InGaNAs (R3m) was studied in PBE, where its volume per atom equals 19.8 Å3/atom. L21 AlFe2Cr was studied in PET-OMat-S (machine-learned potential), where its wavenumber of the lowest-lying optical phonon at the Brillouin zone centre (negative if imaginary) equals 211.7 cm-1.